First-principles data

r2SCAN+rVV10 gives the F-decorated V_S near the interface between amorphous HfO$_2$ and monolayer MoS$_2$ (interface 1, 1.5 Å deep in the monolayer MoS$_2$) (remark: one site in one model; one charge is only metastable; the same calculation in HSE06 missed its lab check) a 0/-1 transition energy above the valence-band top of single-layer MoS$_2$ of 1.75 eV and a -1/-2 transition energy above the valence-band top of single-layer MoS$_2$ of 2.24 eV.
r2SCAN+rVV10 predicts that interstitial oxygen near the interface between amorphous Al$_2$O$_3$ and monolayer MoS$_2$ (5.5 Å deep in the a-Al$_2$O$_3$ layer measured from interface 1, with bonds to 2 Al and 1 O when charged +1, and to 3 Al when charged -2) (remark: one site in one model; a metastable level in HSE06; the glass itself may hold the carrier; its depth differs with its charge; the same calculation in HSE06 missed its lab check) has a 0/-1 transition energy above the valence-band top of single-layer MoS$_2$ of 0.73 eV.
r2SCAN+rVV10 gives an N vacancy with added F near the interface of h-BN on monolayer MoS2 (1.8 Å into the h-BN from interface 1) (remark: one site in one model; a metastable level in HSE06; includes a wider rearrangement of the stack; its depth differs with its charge; the same calculation in HSE06 missed its lab check) a +1/0 transition energy above the valence-band top of single-layer MoS$_2$ of 0.52 eV.
TASK gives interstitial hydrogen near the interface between amorphous SiO$_2$ and monolayer MoS$_2$ (0.4 Å into monolayer MoS$_2$ from interface 1, bonded to 1 O in charge state +1 and to 1 S in charge state -1) (remark: one site in one model; includes a wider rearrangement of the stack; its depth differs with its charge; the same calculation in HSE06 missed its lab check) a +1/0 transition energy above the valence-band top of single-layer MoS$_2$ of 1.31 eV.